amorphous SiO2 with a surface Si-CH3 density of 4.1 nm⁻², O atom (bonded to C and Si of the surface) of reacted atomic O (turned into CH3O (with CH3 from the slab, on Si)), adsorbed at a surface density of 0.69 × 10¹⁴ per cm² by r2SCAN+rVV10 (remark: one small patch, and a learned potential made the glass; other products may be lower) => oxygen–carbon bond distance to the surface 1.42 Å, oxygen–silicon bond distance to the surface 1.62 Å, height h above the top non-H atom of the adsorbate-free slab -0.8 Å
amorphous InGaZnO4 with 6.9 OH per nm², O atom (in CH3O; bonded to C, and to Ga of the surface; accepting an H bond from O) of reacted MeOH (split into CH3O (on Ga) and H (on O)), coverage 0.86 per nm² by r2SCAN+rVV10 (remark: one small patch, and a learned potential made the glass; the surface is metastable, as it has a lower form; other products may be lower) => bond distance R(O–C) 1.41 Å, oxygen–gallium bond distance to the surface 1.84 Å, H···A contact length of the accepted hydrogen bond (D = O) 1.76 Å, height h above the top non-H atom of the adsorbate-free slab 0.6 Å
pristine Ir(111), O atom (bonded to C, and to Ir of the surface) of intact adsorbed CoCp(CO)2, adsorbed at a surface density of 0.98 × 10¹⁴ per cm² by r2SCAN+rVV10 (remark: partly dissociated, with a bond stretched by over 18%; at best metastable, as a reacted form is lower) => bond distance R(O–C) 1.27 Å, oxygen–iridium bond distance to the surface 2.19 Å, height h above the top non-H atom of the adsorbate-free slab 2.1 Å
clean (10-10) surface of AlN, O atom (in C2H5O; bonded to C, and to Al of the surface) of reacted EtOH (split into C2H5O (on Al) and H (on N)), adsorbed at a surface density of 1.08 × 10¹⁴ per cm² by r2SCAN+rVV10 (remark: other products may be lower) => bond distance R(O–C) 1.40 Å, oxygen–aluminum bond distance to the surface 1.72 Å, height h above the top non-H atom of the adsorbate-free slab 1.8 Å
gaseous pentaethoxotantalum (Ta(OEt)5), O atom (bonded to C and Ta; one of 5 alike), isolated molecule by r2SCAN+rVV10 => bond distance R(O–C) 1.42 Å, bond distance R(O–Ta) 1.92 Å
hydroxylated monoclinic HfO2 (-111) facet with 2.3 terminal OH and 2.3 μ-OH groups per nm², O atom (bonded to C; accepting an H bond from O; one of 2 alike) of intact adsorbed Mo(CO)6, adsorbed at a surface density of 0.76 × 10¹⁴ per cm² by r2SCAN+rVV10 (remark: a bond of the surface opens) => bond distance R(O–C) 1.15 Å, H···A contact length of the accepted hydrogen bond (D = O) 2.09 Å, height h above the top non-H atom of the adsorbate-free slab 2.3 Å
alpha-aluminum oxide, oxygen–carbon complex (O_i–C_Al), defect charge -1, C1 point symmetry by PBEsol at r2SCAN's lattice => shortest O–C bond length at the defect 1.170 Å
clean cubic TaN(100) in a distorted geometry, O atom (in C2H3O; bonded to C, and to Ta of the surface) of reacted acetic acid (split into C2H3O (on Ta) and OH (on Ta)), adsorbed at a surface density of 0.65 × 10¹⁴ per cm² by r2SCAN+rVV10 (remark: the thin slab distorts; the surface is metastable, as it has a lower form; other products may be lower) => bond distance R(O–C) 1.29 Å, oxygen–tantalum bond distance to the surface 2.13 Å, height h above the top non-H atom of the adsorbate-free slab 1.4 Å